r2SCAN+rVV10 run on amorphous SiO2 with 4.1 OH per nm², reaction [C2H3O2]* + HfCp2Me2 → Me* + [C2H3O2]Hf(C5H5)2Me (HfCp2Me2 = bis(cyclopentadienyl)dimethylhafnium) at a full inhibitor layer of acetic acid (bound by AcOH + OH* → C2H3O2* + H2O; 3.4 per nm²), less one molecule per cell,, 1.45 nm² cell (remark: not checked against measurements; one patch of a glass that a learned potential made; the slab has a lower form) finished: energy change of reaction from isolated reactants to adsorbed products = -1.88 eV, reaction energy from the separated reactants to the separated products = -0.86 eV
DFT (r2SCAN) run on c-indium oxide, Ar interstitial defect (Ar_i) (remark: this charge state isn't settled) finished: d_min(Ar–O), q = +3 = 2.48 Å, d_min(Ar–O), q = +1 = 2.42 Å